Calculated properties

bare β-Si3N4(0001), surface N atom (bonded to 2 Si, and to Al of the adsorbate; 0.4 Å below the adsorbate-free surface's top heavy atom; one of 3 alike) beside reacted AlMe2Cl (split into Al (on N), 2 × CH3 (on Si) and Cl (on Si)), coverage 0.67 per nm² by r2SCAN ΔSCF on r2SCAN+rVV10 geometries (remark: its lab check passed, but had no case like this; the surface is metastable, as it has a lower form; other products may be lower) => core-level N 1s binding energy (from the vacuum level of the adsorbate-free surface, calibrated to one measured line) 402.52 eV, core-level N 1s binding-energy shift (relative to the substrate's own line) -0.12 eV, initial-state part of the N 1s shift (relative to the substrate's own line) -0.06 eV, final-state (screening) part of the N 1s shift (relative to the substrate's own line) -0.06 eV